1. Ag₂BeSnS₄ (space group No. 121): r2SCAN lattice thermal conductivity κ_a at 300 K from r2SCAN BTE calculations 1.30 W m-1 K-1, κ_ph(300 K) parallel to b from the Peierls–Boltzmann equation at the r²SCAN level 1.30 W m-1 K-1, c-axis κ_lat at 300 K from first-principles Boltzmann transport (r²SCAN) 0.76 W m-1 K-1, mean free path above which phonons carry half of the heat at 300 K (Boltzmann transport, r²SCAN) 6.9 nm, isotopically pure average lattice thermal conductivity at 300 K (r2SCAN, BTE) 1.13 W m-1 K-1, 4-phonon to total scattering rate ratio for heat-carrying modes (phonon BTE, r2SCAN, 300 K) 27.0 %
2. La₂ThS₅ (space group No. 62): r2SCAN lattice thermal conductivity κ_a at 300 K from r2SCAN BTE calculations 2.10 W m-1 K-1, κ_ph(300 K) parallel to b from the Peierls–Boltzmann equation at the r²SCAN level 2.74 W m-1 K-1, c-axis κ_lat at 300 K from first-principles Boltzmann transport (r²SCAN) 2.38 W m-1 K-1, mean free path above which phonons carry half of the heat at 300 K (Boltzmann transport, r²SCAN) 45.4 nm, isotopically pure average lattice thermal conductivity at 300 K (r2SCAN, BTE) 2.41 W m-1 K-1, 4-phonon to total scattering rate ratio for heat-carrying modes (phonon BTE, r2SCAN, 300 K) 3.6 %
3. Cu₂ZnSiSe₃S (space group No. 8): r2SCAN lattice thermal conductivity κ_a at 300 K from r2SCAN BTE calculations 5.29 W m-1 K-1, κ_ph(300 K) parallel to b from the Peierls–Boltzmann equation at the r²SCAN level 5.25 W m-1 K-1, c-axis κ_lat at 300 K from first-principles Boltzmann transport (r²SCAN) 5.24 W m-1 K-1, mean free path above which phonons carry half of the heat at 300 K (Boltzmann transport, r²SCAN) 163.4 nm, isotopically pure average lattice thermal conductivity at 300 K (r2SCAN, BTE) 5.35 W m-1 K-1, 4-phonon to total scattering rate ratio for heat-carrying modes (phonon BTE, r2SCAN, 300 K) 11.4 %
4. ZnInAsTe (space group No. 160): r2SCAN+rVV10 lattice thermal conductivity κ_a at 300 K from r2SCAN BTE calculations 13.20 W m-1 K-1, κ_ph(300 K) parallel to b from the Peierls–Boltzmann equation at the r²SCAN level 13.20 W m-1 K-1, c-axis κ_lat at 300 K from first-principles Boltzmann transport (r²SCAN) 10.54 W m-1 K-1, mean free path above which phonons carry half of the heat at 300 K (Boltzmann transport, r²SCAN) 195.8 nm, isotopically pure average lattice thermal conductivity at 300 K (r2SCAN, BTE) 12.50 W m-1 K-1, 4-phonon to total scattering rate ratio for heat-carrying modes (phonon BTE, r2SCAN, 300 K) 15.1 %
5. AlSiTe (space group No. 166): r2SCAN+D4 lattice thermal conductivity κ_a at 300 K from r2SCAN BTE calculations 31.81 W m-1 K-1, κ_ph(300 K) parallel to b from the Peierls–Boltzmann equation at the r²SCAN level 31.81 W m-1 K-1, c-axis κ_lat at 300 K from first-principles Boltzmann transport (r²SCAN) 1.86 W m-1 K-1, 4-phonon to total scattering rate ratio for heat-carrying modes (phonon BTE, r2SCAN, 300 K) 7.9 %, mean free path above which phonons carry half of the heat at 300 K (Boltzmann transport, r²SCAN) 107.1 nm, isotopically pure average lattice thermal conductivity at 300 K (r2SCAN, BTE) 24.36 W m-1 K-1
6. MgSn₂O₅ (space group No. 63): r2SCAN lattice thermal conductivity κ_a at 300 K from r2SCAN BTE calculations 11.49 W m-1 K-1, κ_ph(300 K) parallel to b from the Peierls–Boltzmann equation at the r²SCAN level 10.02 W m-1 K-1, c-axis κ_lat at 300 K from first-principles Boltzmann transport (r²SCAN) 11.69 W m-1 K-1, mean free path above which phonons carry half of the heat at 300 K (Boltzmann transport, r²SCAN) 99.6 nm, isotopically pure average lattice thermal conductivity at 300 K (r2SCAN, BTE) 11.19 W m-1 K-1, 4-phonon to total scattering rate ratio for heat-carrying modes (phonon BTE, r2SCAN, 300 K) 10.2 %
7. TlTiSbO₆ (space group No. 149): r2SCAN lattice thermal conductivity κ_a at 300 K from r2SCAN BTE calculations 6.67 W m-1 K-1, κ_ph(300 K) parallel to b from the Peierls–Boltzmann equation at the r²SCAN level 6.67 W m-1 K-1, c-axis κ_lat at 300 K from first-principles Boltzmann transport (r²SCAN) 6.08 W m-1 K-1, mean free path above which phonons carry half of the heat at 300 K (Boltzmann transport, r²SCAN) 35.6 nm, isotopically pure average lattice thermal conductivity at 300 K (r2SCAN, BTE) 6.49 W m-1 K-1, 4-phonon to total scattering rate ratio for heat-carrying modes (phonon BTE, r2SCAN, 300 K) 5.3 %
8. B20 RuGe (space group P213): r2SCAN lattice thermal conductivity κ_a at 300 K from r2SCAN BTE calculations 8.95 W m-1 K-1, κ_ph(300 K) parallel to b from the Peierls–Boltzmann equation at the r²SCAN level 8.95 W m-1 K-1, c-axis κ_lat at 300 K from first-principles Boltzmann transport (r²SCAN) 8.95 W m-1 K-1, mean free path above which phonons carry half of the heat at 300 K (Boltzmann transport, r²SCAN) 33.7 nm, isotopically pure average lattice thermal conductivity at 300 K (r2SCAN, BTE) 9.33 W m-1 K-1, 4-phonon to total scattering rate ratio for heat-carrying modes (phonon BTE, r2SCAN, 300 K) 4.0 %